First-principles data

PBEsol (partly with r²SCAN force constants) + T-matrix and Boltzmann transport predicts that a substitutional P impurity at the O site in ZnInGaO4 [R3m] (ordered model, (3 Ga + 1 Zn)-coordinated O site, charge -1, no free-carrier scattering, 1e20 defects/cm³) (remark: the same calculation in r2SCAN missed its lab check on dopants that give free carriers; the defect's scattering is probably a little low; the real, disordered material conducts heat much less well) has a mean phonon-defect scattering rate (0.5 THz) of 0.12 ns⁻¹, a mean phonon-defect scattering rate (1 THz) of 3.0 ns⁻¹, a mean phonon-defect scattering rate (1.5 THz) of 45 ns⁻¹, a mean phonon-defect scattering rate (2 THz) of 200 ns⁻¹, a mean phonon-defect scattering rate (3 THz) of 85 ns⁻¹ and a mean phonon-defect scattering rate (4 THz) of 94 ns⁻¹.
HSE06 ΔSCF on r²SCAN+rVV10 geometries gives an N atom (bonded to 2 C and Ga; accepting an H bond from O; one of 2 alike) of intact adsorbed Ga(NMe2)3 on α-cristobalite SiO2(101) with 4.9 Q³ silanols/nm² (coverage 0.61 per nm²) (remark: not checked against measurements; at best metastable, as a reacted form is lower) a core-level N 1s binding-energy shift (relative to N bonded to 2 C and Ga in gaseous Ga(NMe2)3) of 0.53 eV.